DFT results

| formula | space group | system | method | result |
|---|---|---|---|---|
| ZrNbSrBaO6 | Pmmm | - | r²SCAN | DOS near E_F (about ±0.2 eV) 0.258 states/eV per atom |
| AgNiPd2 | F-43m | at 10 GPa | PBE | DOS near E_F (about ±0.2 eV) 1.224 states/eV per atom; average electron speed at the Fermi level 2.051 10⁵ m/s; spin polarisation in the vicinity of the Fermi level -60.97 %; max. atomic spin moment m_s 0.678 μB |
| AlMo4Mg | C2/m | -2.4% biaxial strain parallel to (001) | r²SCAN | DOS near E_F (about ±0.2 eV) 0.698 states/eV per atom; energy relative to the unstrained structure 14.72 meV atom⁻¹; mean biaxial stress (tension positive) -6.144 GPa |
| NiPtPdFe | Pmmm | - | revPBE | DOS near E_F (about ±0.2 eV) 0.823 states/eV per atom; average electron speed at the Fermi level 3.238 10⁵ m/s; spin polarisation in the vicinity of the Fermi level -54.50 %; max. atomic spin moment m_s 3.196 μB |
| WReS2Se2 | P3m1 | at 6 GPa | PBE+D3(BJ) | DOS near E_F (about ±0.2 eV) 0.410 states/eV per atom |
| rock-salt AlAs | Fm-3m | +3% biaxial strain parallel to (001) | PBE | DOS near E_F (about ±0.2 eV) 0.414 states/eV per atom; average electron speed at the Fermi level 7.241 10⁵ m/s; energy relative to the unstrained structure 18.06 meV atom⁻¹; mean biaxial stress (tension positive) 4.582 GPa |
| Th2SbN2 | I4/mmm | at 2 GPa | r2SCAN+SOC | DOS near E_F (about ±0.2 eV) 0.210 states/eV per atom |
| WSiC2 | P63mc | - | LDA | DOS near E_F (about ±0.2 eV) 0.456 states/eV per atom |
| Sn2S2SeTe | P3m1 | -2% biaxial strain parallel to (0001) | PBE+D3 | DOS near E_F (about ±0.2 eV) 0.258 states/eV per atom; energy relative to the unstrained structure 7.367 meV atom⁻¹; mean biaxial stress (tension positive) -2.187 GPa |
| GaBC | P-6m2 | - | r²SCAN | DOS near E_F (about ±0.2 eV) 0.251 states/eV per atom; average electron speed at the Fermi level 7.811 10⁵ m/s |
| InHfZrC | P-6m2 | - | LDA | DOS near E_F (about ±0.2 eV) 0.270 states/eV per atom |
| Ga3AsSb2 | P3m1 | [1-100] axis strained uniaxially by +1.2% | LDA | DOS near E_F (about ±0.2 eV) 0.031 states/eV per atom; energy relative to the unstrained structure 1.042 meV atom⁻¹; uniaxial stress (+ tensile, − compressive) 1.075 GPa |
| Ni2GeSi | Pmm2 | [100] axis strained uniaxially by +0.8% | LDA | DOS near E_F (about ±0.2 eV) 0.290 states/eV per atom; average electron speed at the Fermi level 6.003 10⁵ m/s; energy relative to the unstrained structure 0.122 meV atom⁻¹; uniaxial stress (+ tensile, − compressive) 0.431 GPa |
| HfTa2WC4 | R3m | - | LAK | DOS near E_F (about ±0.2 eV) 0.295 states/eV per atom |
| HfGeN2 | P4/mmm | - | AM05 | DOS near E_F (about ±0.2 eV) 0.363 states/eV per atom; average electron speed at the Fermi level 7.261 10⁵ m/s |
| MgZr | P-6m2 | - | PBE | DOS near E_F (about ±0.2 eV) 0.654 states/eV per atom |